Simulation summary

SiCl4 adsorbed on Ni-terminated δ-Ni2Si(100) (axes b < a < c) precovered with 5.7 Cl per nm², 1.05 nm² cell by optB88-vdW//rev-vdW-DF2 (remark: the same calculation in rev-vdW-DF2 missed its lab check on clean surfaces) => adsorption energy ΔE_ads (exothermic negative) -0.82 eV, E_ads − E_ads(clean surface), positive if weaker 0.17 eV
single-layer hexagonal BN, reaction H2O → OH* + H* (dissociative adsorption), in-plane supercell area of 1.35 nm² by HSE06-D3(BJ)//r²SCAN+rVV10 (remark: r2SCAN+rVV10 missed its lab check on barriers) => transition-state energy above the adsorbed reactants 1.59 eV, energy of the transition state with respect to the infinitely separated reactants 1.46 eV, E_a (reverse) 0.31 eV, overall E_a (max. rise from any state to a later state) 1.59 eV